Computed values

According to RPBE, C5 Ge2 Si5 (space group Cm, monoclinic) (P = 4.5 GPa) has an electronic density of states near the Fermi level (within about 0.4 eV) of 0.134 states/eV per atom.
According to PW91, HfMo2N3 (space group Cm) has an electronic density of states near the Fermi level (within about 0.4 eV) of 0.293 states/eV per atom.
According to r2SCAN+D3(BJ), Bi3 S2 Sb3 Se4 (space group P3m1, trigonal) (P = 3 GPa) has an electronic density of states near the Fermi level (within about 0.4 eV) of 0.133 states/eV per atom.
According to optB88-vdW, W4Se3Te5 (space group Pm) (+0.5% biaxial strain in the (001) plane) has an electronic density of states near the Fermi level (within about 0.4 eV) of 0.265 states/eV per atom, a strain energy Es of 0.739 meV atom⁻¹ and an average in-plane stress (tensile positive) of 0.863 GPa.
At the r2SCAN level, O7 Sn4 Te1 (space group Pmm2, orthorhombic) shows an electronic density of states near the Fermi level (within about 0.4 eV) of 0.127 states/eV per atom.
According to PBEsol, Mn1 Pd2 (space group Pnma, orthorhombic) (ε_biax = +1% in the (001) plane) has an electronic density of states near the Fermi level (within about 0.4 eV) of 0.538 states/eV per atom, a largest atomic spin magnetic moment of 3.763 μ_B, a strain energy Es of 2.559 meV atom⁻¹ and an average in-plane stress (tensile positive) of 2.883 GPa. In experiments on unstrained Mn1 Pd2 (orthorhombic, Pnma), the ordered moment is 4 μB (powder, for Mn, sample with 32 at% Mn, neutron diffraction).
At the PBE level, Co2 Mn1 (space group P3̄m1, trigonal) shows an electronic density of states near the Fermi level (within about 0.4 eV) of 1.589 states/eV per atom.
According to PBEsol, C1 Ge7 Si8 (space group Amm2, orthorhombic) (under uniaxial strain of +2% in the [100] direction) has an electronic density of states near the Fermi level (within about 0.4 eV) of 0.087 states/eV per atom, a strain energy Es of 3.055 meV atom⁻¹ and a σ_uniaxial (tensile > 0) of 2.548 GPa.
According to PBE+D3(BJ), Nb1 S3 Te1 W1 (space group P6̄m2, hexagonal) (under uniaxial strain of -2.4% in the [112̄0] direction) has an electronic density of states near the Fermi level (within about 0.4 eV) of 0.377 states/eV per atom, a strain energy Es of 5.875 meV atom⁻¹ and a σ_uniaxial (tensile > 0) of -3.979 GPa.
According to RPBE, S4 Ta1 W1 (space group P3̄m1, trigonal) (remark: doubtful) has an electronic density of states near the Fermi level (within about 0.4 eV) of 0.317 states/eV per atom.
At the PBE level, C3 Nb1 Ta2 (space group C2/m, monoclinic) (under uniaxial strain of +2.4% in the [001] direction) shows an electronic density of states near the Fermi level (within about 0.4 eV) of 0.340 states/eV per atom, a strain energy Es of 9.206 meV atom⁻¹ and a σ_uniaxial (tensile > 0) of 11.26 GPa.
According to optB86b-vdW, Al2 Pt1 (space group I4/mcm, tetragonal) has an electronic density of states near the Fermi level (within about 0.4 eV) of 0.402 states/eV per atom.